r²SCAN+rVV10 gives the band of the rock of CH3 bonded to Si (mixed with the antisymmetric Si-C stretch of CH3 bonded to Si; the 3rd highest in wavenumber of 3 such; 2 modes per cell) at the reacting site after the step O-H* + SiMe3(NMe2) → O-SiMe3* + HNMe2 on α-cristobalite SiO2(101) with a trimethylsiloxy grafting density of 2.4 nm⁻² and 2.4 OH groups per nm² (1.6 nm² cell) (remark: such values missed their lab check in r2SCAN+rVV10; one of several forms of this termination; the product may have lower forms; less sure, as it couples to atoms that were held) a harmonic wavenumber (intensity-weighted mean) of 677 cm-1 and a harmonic wavenumber with D in place of H of 519 cm-1.